Simulation summary

When a freestanding Hf0.5Zr0.5O2 membrane with (-111) faces and 6 cation layers, derived from the monoclinic P21/c polymorph (Hf and Zr in alternate planes, with 2 H2O taken up on each face, doped with 1 Ti for Hf per 44 Å² cell, dopants in the outermost cation layer at the face with the higher vacuum level before doping) is calculated with r2SCAN+rVV10 (remark: not checked against measurements; sensitive to the arrangement of H), the change in vacuum level difference upon doping (initially higher-E_vac face minus initially lower-E_vac face) is 0.12 eV.